When Ti2RhNi (P4/mmm) is calculated with PBEsol, the density is 7.764 g/cm^3, the mean NN distance is 2.596 Å, the a is 2.958 Å, the unit cell dimension c is 6.289 Å and the mean bond length between the Ti site and its 8 nearest neighbours is 2.617 Å.

When Ca3CuAl3Sn2 (P-62m, #189) is calculated with r2SCAN, the volume is 23 Å³ per atom.

When Ru2Ge3 (P-4c2, #116) (under 3 GPa) is calculated with HSE06, the calculated smallest direct gap is 0.756 eV. As measured, Ru2Ge3 (tetragonal (high-temperature), P-4c2) at ambient pressure has a band gap of 0.34 eV (high-temperature phase, from resistivity, resistivity vs temperature).

When In2BNP2 (Cm, #8) (-1.5% [001] uniaxial strain) is calculated with HSE06, the lowest optical phonon frequency at Γ (imaginary shown as negative) is 83.08 cm⁻¹.

We ran BEEF-vdW on Ca8N2Bi2TeSe (Amm2, #38) and found that its calculated energy gap is 0.9 eV.

We ran HSE06 on TiAuZn2 (Fm-3m) and found that its calculated energy gap is 0.0 eV.

We ran r2SCAN on La2AgIn3 (P3m1, #156) (under 6 GPa) and found that its volume change is -8.452 %.

When Sc2GaN3 (P21/m, #11) (in the Sc2InN3 lattice) is calculated with M06-2X, the calculated smallest direct gap is 4.738 eV.

When Ti4C (I41/amd, #141) is calculated with PBEsol, the elastic stiffness c33 is 214.9 GPa, the elastic stiffness c44 is 16.36 GPa and the Poisson's ratio from the Hill-averaged bulk and shear moduli is 0.376.

When MgZn4Se2Te3 (I-4m2) (-1.2% uniaxial strain along [001]) is calculated with PBEsol, the calculated smallest direct gap is 1.164 eV.

When TaSi4C5 (P3m1, #156) is calculated with r2SCAN, the density of electronic states g(E) within roughly 0.2 eV on either side of the Fermi level is 0.261 states/eV per atom.

We ran TM on ZrNbO4F (P2221, #17) (remark: doubtful) and found that its m_e* is 1.74 m_e.

We ran LAK on Ga6P2As3Sb (P-4m2) (+3% biaxial strain in the (001) plane) and found that its calculated smallest direct gap is 1.099 eV.

We ran PET-OMat-S (machine-learned potential) on HfZrRe4 (F-43m, #216) and found that its E_form is -0.3 eV/atom.

When Hf2Ti2CN3 (Cmmm, #65) is calculated with MACE-MPA-0 (machine-learned potential), the G_VRH is 171.2 GPa, the polycrystalline Young's modulus (Hill) is 424.8 GPa, the Poisson's ratio from the Hill-averaged bulk and shear moduli is 0.240, the speed of sound (longitudinal, polycrystalline) is 7.202 km s⁻¹, the transverse acoustic velocity v_T in polycrystalline form is 4.210 km s⁻¹ and the Debye temperature from elastic constants is 627.2 K.

When In3Al3NP5 (P3m1, #156) (under 1.5 GPa) is calculated with PBEsol, the lowest optical phonon frequency at Γ (imaginary shown as negative) is 36.23 cm⁻¹.

When CoMn7 (Fm-3m, #225) is calculated with AM05 (remark: doubtful: it includes the strain energy of another functional's geometry), the E_form is 0.0 eV/atom.

We ran AM05 on PbZn3TeSe3 (Pm, #6) and found that its E_form is -0.5 eV/atom.

We ran HSE06 on SnTiO3 (P21/m) (+1.2% biaxial strain in the (010) plane) and found that its calculated smallest direct gap is 3.261 eV.

When Mg2ZrGeN4 (Pmn21, #31) is calculated with PBEsol, the Debye temperature from elastic constants is 519.0 K.

We ran r2SCAN on In2Al2PAs3 (P3m1, #156) (+2.4% isotropic strain within the (10-10) plane) and found that its energy relative to the unstrained structure is 12.07 meV/atom and its avg. in-plane stress (+ = tension) is 3.152 GPa.

When TiAg5 (P4/mmm, #123) is calculated with PET-OMat-S (machine-learned potential), the lowest optical phonon frequency at Γ (imaginary shown as negative) is 52.97 cm⁻¹.

We ran LAK on TiRh4 (I4/mmm, #139) and found that its density of electronic states g(E) within roughly 0.2 eV on either side of the Fermi level is 1.190 states/eV per atom.

We ran PET-OMat-S (machine-learned potential) on YSc2InN4 (Pmmm, #47) and found that its volume is 13 Å³ per atom.

When Zr2TiNi (P4/mmm, #123) is calculated with LDA, the density of electronic states g(E) within roughly 0.2 eV on either side of the Fermi level is 0.938 states/eV per atom, the mean Fermi velocity ⟨v_F⟩ is 3.002 10⁵ m/s, the G_VRH is 43.61 GPa, the polycrystalline Young's modulus (Hill) is 118.0 GPa, the elastic stiffness c11 is 209.7 GPa and the elastic stiffness c12 is 85.81 GPa.

We ran PBEsol on Hf4N4SO (Cmmm) and found that its bulk modulus is 149 GPa.

We ran TPSS on YbRu2Si2 (I4/mmm, #139) (remark: 4f levels left out) and found that its calculated energy gap is 0.0 eV.

We ran B3LYP on AuCd2GaTe4 (I-42m) and found that its calculated smallest direct gap is 0.815 eV.

We ran PBEsol on Y2HfN3 (I4/mmm, #139) and found that its bulk modulus is 200 GPa.

When NaGaGeO4 (I-4) is calculated with PET-OMAD-S (machine-learned potential), the lowest optical phonon frequency at Γ (imaginary shown as negative) is 117.0 cm⁻¹.

When W2Mo2Se5Te3 (P3m1, #156) is calculated with LDA, the m_e* is 0.75 m_e.

When Sn4SSe2Te (Cmmm, #65) is calculated with SevenNet-0 (machine-learned potential), the volume is 28 Å³ per atom.